DFT results

## Ga dangling bond with three N back-bonds where Si replaces the Ga, near the Si₃N₄/Al₀.₂₅Ga₀.₇₅N interface on the polar faces, 0.6 Å inside Al₀.₂₅Ga₀.₇₅N from interface 1, where its (0001) metal face meets Si₃N₄
TASK results
remark: one site in one model; shallow levels aren't counted; the defect moves or rebonds away from this site
stable defect charge at EF − EV = 0, with EV that of Al₀.₂₅Ga₀.₇₅N: 2 e
stable charge q at the Al₀.₂₅Ga₀.₇₅N conduction-band edge Fermi level position: 0.00 e